BEEF-vdW run on RbCl2F (space group No. 123) finished: polycrystalline shear modulus in the Voigt-Reuss-Hill approximation = 4.42 GPa, Young's modulus (Voigt–Reuss–Hill average) = 12.20 GPa, stiffness matrix element C11 = 28.46 GPa, stiffness matrix element C12 = 9.92 GPa, stiffness matrix element C13 = 5.93 GPa
HSE06 run on Cu3Au-type MnNi3, under biaxial strain of +0.8% in the (001) plane finished: theoretical band gap = 0.00 eV [observed: unstrained MnNi3 (ordered fcc, Pm-3m): band gap 0 eV (metallic, no gap)]
r²SCAN+D3(BJ) run on In5GaSe6 (space group No. 8) finished: electron band mass = 0.19 m₀
r2SCAN run on Y2AgGa (space group No. 123) finished: electronic DOS in a window of about ±0.2 eV centered on the Fermi energy = 0.584 states/eV per atom, Fermi velocity averaged over the Fermi surface = 4.293 10⁵ m/s, isotropically averaged Drude plasma energy = 3.835 eV, unscreened plasma energy in the basal plane = 3.874 eV, Drude plasma frequency for light polarized along c = 3.755 eV, ρ0λ averaged over transport directions = 17.03 10⁻¹⁶ Ω m²
HSE12+SOC run on NbAu (space group No. 11) finished: theoretical band gap = 0.00 eV
PBEsol run on ordered Sr0.25Ca0.75S (space group No. 65) finished: vt (polycrystal) = 3.647 km s⁻¹, ΘD (elastic) = 420.3 K
PBEsol run on LaBiAl2O6 (space group No. 44), -3% [100] uniaxial strain (remark: without LO-TO splitting) finished: highest optical phonon frequency at Γ = 752 cm⁻¹
PET-OMAD-S (machine-learned potential) run on AgAl7 (space group No. 65) (remark: without LO-TO splitting) finished: highest optical phonon frequency at Γ = 312 cm⁻¹